interstitial hydrogen in amorphous indium gallium oxide (In:Ga = 1:5) was studied in HISS (remark: a learned potential made the glass; not checked against measurements), where its SD over sites of the lowest one-hop proton transfer barrier to another O, charge state +1 equals 0.40 eV.

Within HSE06 (relaxed in HSE06), oxygen vacancy in amorphous In–Ga–Zn–O (In:Ga:Zn = 1:3:6) (remark: a learned potential made the glass; not checked against measurements) is found to have a standard deviation over sites of the lowest single-hop vacancy migration barrier, charge +2 of 0.28 eV.

two H at a single O vacancy site in amorphous In Ga Zn oxide with In, Ga and Zn in the atomic ratio 1:4:1 was studied in HISS (remark: a learned potential made the glass; not checked against measurements), where its standard deviation over sites of the lowest single-hop migration barrier for H moving between metal atoms, charge state 0 equals 0.35 eV, its σ over sites of the lowest single-hop ΔE‡ for 2 M–H → M–H + OH at q = 0 equals 0.52 eV and its standard deviation among sites of the lowest energy barrier for two metal-bonded hydrogen atoms to combine into H2 in a single hop (charge 0) equals 0.19 eV.

H interstitial in amorphous In-Ga-Zn-O (In:Ga:Zn = 2:2:1) was studied in r2SCAN (remark: a learned potential made the glass; not checked against measurements; in r2SCAN it would probably ionise first at some sites), where its standard deviation over sites of the lowest single-hop migration barrier for H moving between metal atoms, charge state -1 equals 0.28 eV.